First-principles data

rev-vdW-DF2 run on single Zn_Si defect 0.4 Å beneath the Si-terminated TaSi2(10-12) surface (remark: this method missed its lab check on pure metals) finished: E_f(Zn_Si) with respect to solid Zn and Si = 0.63 eV, segregation energy E_seg with respect to the same type of site at a depth of 4.2 Å (negative if this site is favoured) = -0.38 eV
DFT-r2SCAN run on Si on W's site in amorphous W4N, mean over sites (remark: not checked against measurements; a learned potential made the glass) finished: substitution energy with bulk Si and bulk W as reference states = -0.46 eV
RPBE on rescaled rev-vdW-DF2 geometries run on one Cu atom filling a single Si vacancy 2.5 Å beneath the Ni/Si-terminated (111) facet of NiSi, indices refer to a cell with b < a < c (remark: the same calculation in rev-vdW-DF2 missed its lab check on pure metals; run without spin, though it may be magnetic) finished: E_f(Cu_Si) with respect to solid Cu and Si = 1.23 eV, segregation energy E_seg with respect to the same type of site at a depth of 4.9 Å (negative if this site is favoured) = 0.10 eV
r2SCAN+rVV10 on rescaled rev-vdW-DF2 geometries run on Ta substituting for one Ti atom at a depth of 4.2 Å in Al-terminated γ-TiAl(110), indexed on the four-atom unit cell (remark: the same calculation in rev-vdW-DF2 missed its lab check on pure metals; the slab may have a lower magnetic state) finished: E_f(Ta_Ti) with respect to solid Ta and Ti = 0.27 eV